DFT results

## BaGe7As6P6 [P-1]
SevenNet-l3i5 (machine-learned potential) results
bulk elastic modulus: 30 GPa

## AuTeSe [P2/c], neutral Au vacancy defect (4-fold site), relative to the pure elements, supercell of 24 atoms
PET-OMat-S (machine-learned potential) results
defect formation enthalpy ΔH_f: 0.70 eV